Simulation summary

elementary step Al(CH3)2BrCl* + * → Al(CH3)2Br* + Cl* on Al3Ti(110) with Al termination; optB88-vdW//rev-vdW-DF2 (remark: the same calculation in rev-vdW-DF2 missed its lab check; the path may rise further; only an estimate, as no saddle converged; further bonds break past the saddle); activation barrier from the adsorbed reactant 0.59 eV
SiClOCH(CH3)2* → CH3CH(CH3)O* + SiCl* on TiSi2(021) (C49, Si-term., a < c < b); r²SCAN+rVV10//rev-vdW-DF2 (remark: the same calculation in rev-vdW-DF2 missed its lab check); activation barrier from the adsorbed reactant 0.47 eV